Computed values

| Compound | Symmetry | System | Method | Remark | Result |
|---|---|---|---|---|---|
| bare W(110) surface | - | surface W atom (bonded to 10 W, and to F of the adsorbate; level with the adsorbate-free surface's top heavy atom; one of 4 alike) beside the adsorbed product of the step WF6 → WF5* + F*, adsorbed at a surface density of 0.88 × 10¹⁴ per cm² | PBEsol ΔSCF on r2SCAN+rVV10 geometries | its lab check passed, but had no case like this; the product may have lower forms | BE(W 4f7/2) relative to the Fermi edge with single-line experimental calibration 31.43 eV; binding energy offset of the tungsten 4f7/2 photoemission peak from the substrate's own peak 0.04 eV |
| alpha-AlF3 | R-3c | W on the Al site | DD-RSH-CAM | a charge may not be stable | lowest stable charge state -5 e |
| dissociative attachment of a free electron to CoO(OH)2 (gas phase, products Co(OH)2⁻ and O) | - | - | CCSD(T)//ωB97X-D3(BJ) | not checked against measurements; some of this molecule's thresholds have a large triples correction; spin-contaminated | thermochemical threshold at 0 K 1.29 eV |
| NF3 on bare NiSi(010), Miller indices referred to the Pnma cell with b as the short axis | - | coverage 0.89 per nm², reacted: split into N (on Ni and Si) and 3 × F (on Si), 3 F-N bonds opened | r2SCAN+rVV10 | not checked against measurements; the thin slab distorts; the surface is metastable, as it has a lower form; other products may be lower | adsorption energy of the reacted state relative to the gas-phase molecule (negative if exothermic) -12.23 eV |
| Ir lattice-matched in-plane to an Pd(100) substrate | - | - | r2SCAN+rVV10 | this method missed its lab check on wetting; the program warned about an electronic state; the slab's magnetism may be an artefact | energy cost per film atom of growing monolayer 1 from strain-free bulk metal (negative when wetting is favoured) 1.01 eV; layer-resolved formation energy per atom, ML 2, relative to unstrained bulk metal -0.16 eV; layer-resolved formation energy per atom, ML 3, relative to unstrained bulk metal 0.03 eV; change in surface energy on adding the first monolayer, relative to the bulk metal 2.14 J m⁻²; per-atom atomization energy of the first adsorbed monolayer, to free atoms and the bare substrate 6.57 eV; energy per atom for the first ML to go subsurface, under the outermost substrate layer -0.59 eV |
| low-density amorphous structure of InGaZnO4 at 5.24 grams per cubic centimetre | - | O atom (bonded to 3 In and 1 Zn; 2.92 Å from the defect) at interstitial H (charge -1; as H on metal; nearest metals Ga at 1.6 Å, Zn at 1.8 Å, Ga at 3.0 Å, Zn at 3.2 Å and Ga at 3.3 Å) | HSE06 on r2SCAN geometries | such values missed their lab check; a learned potential made the glass; usually not the lowest form at this charge | ¹⁷O NMR quadrupolar coupling parameter C_Q 1.71 MHz |
| an N vacancy near the interface of Al2O3 on Al0.25Ga0.75N(0001) | - | 1.5 Å into the Al0.25Ga0.75N from interface 1, the Ga face, (0001), of Al0.25Ga0.75N against Al2O3, at a site bonded to 1 Al + 3 Ga | HISS | one site in one model; one charge is only metastable; the defect moves or rebonds away from this site; the same calculation in HSE06 missed its lab check | Et − Ev (+1/0), Al0.25Ga0.75N 4.78 eV |
| adsorbed CHCHC(CHC)CHCH on Co(0001) | - | - | RPBE//rev-vdW-DF2 | the same calculation in rev-vdW-DF2 missed its lab check | formation energy relative to CH4(g) and H2(g) 10.22 eV |
| InGaZnO4 (R3m) with Al on 11.1% of the Ga sites (1.4×10²¹ cm⁻³) | - | crystal with Ga and Zn in separate layers, periodic array of neutral dopants, at the undoped r2SCAN lattice, no spin-orbit coupling | TASK on r2SCAN geometries | not checked against measurements | free carriers per dopant in the host bands 0.00 |
| atomic I adsorbed on Al-terminated θ-CuAl2(001) precovered with 13.7 O per nm² | - | 1.46 nm² cell | RPBE//rev-vdW-DF2 | the same calculation in rev-vdW-DF2 missed its lab check on clean surfaces; the surface itself rearranges; the layer rearranges into a lower form than its reference; the layer has a lower arrangement that the search missed; may include a further rebuilding of the surface | chemisorption or physisorption energy (negative if bound) -2.93 eV; E_ads − E_ads(clean surface), positive if weaker -0.54 eV |
| gas-phase reaction SnH3(NEtMe) → SnH2(NEtMe) + H | - | - | CCSD(T)//PBE0-D3(BJ) | - | bond dissociation enthalpy at 298 K 300.8 kJ mol⁻¹ |
| pristine Cu(111) | - | reaction Hf(NMe2)4 → C8H23HfN4* + H* (by C-H scission; Hf(NMe2)4 = tetrakis(dimethylamido)hafnium) at a full inhibitor layer of pyridine (bound by pyridine → C5H4N* + ½ H2; 4.7 per nm²), less one molecule per cell,, 1.48 nm² periodic slab model | optB88-vdW//r2SCAN+rVV10 | not checked against measurements; a product has no bond to the surface, and might desorb | final-state energy with products adsorbed, relative to reactants at infinite separation 0.21 eV |
| TaN(10-11) surface reaction TaCl2* → TaCl* + Cl* (ε phase, N-terminated slab) | - | - | rev-vdW-DF2 | - | stretched Ta-Cl bond length in the TS geometry (bond breaking) 3.07 angstrom; rigid-slab imaginary frequency at the first-order saddle point, given as a positive number 64 cm^-1; net atomic Bader charges summed over the adsorbate in the transition state 0.13 e; ZPE correction to the forward barrier -0.01 eV |
| pair of neutral C and As atoms in vacuum | - | lowest state identified, atoms colliding head-on, vs. initial relative kinetic energy | scalar-relativistic Hartree-Fock | not checked against measurements | distance of closest approach r0 at E = 1000 eV 0.3717 angstrom; distance of closest approach r0 at E = 3000 eV 0.2263 angstrom |
| clean monoclinic HfO2(-111) slab | - | surface O atom (bonded to 3 Hf, and to Mo of the adsorbate; 0.6 Å below the adsorbate-free surface's top heavy atom) beside the adsorbed product of the step MoF6 → MoF5* + F*, adsorbed at a surface density of 0.76 × 10¹⁴ per cm² | r2SCAN+rVV10 | the product may have lower forms | length of the shortest oxygen–hafnium bond 2.22 angstrom; O-Hf bond length (max) 2.30 angstrom; O(surface)-Mo(adsorbate) bond distance 2.27 angstrom |
| the gas-phase reaction TaMe5 + H2S → TaMe4(SH) + CH4 | - | - | transition-state theory on ωB97M-V//PBE0-D3(BJ) | not checked against measurements; the barrier from the reactants' complex may be much higher | log10 of the pseudo-first-order rate constant in s⁻¹ at 100 Pa of co-reactant and 200 °C -1.7; log10 of the pseudo-first-order rate constant in s⁻¹ at 100 Pa of co-reactant and 300 °C -1.0; log10 of the pseudo-first-order rate constant in s⁻¹ at 100 Pa of co-reactant and 400 °C -0.6 |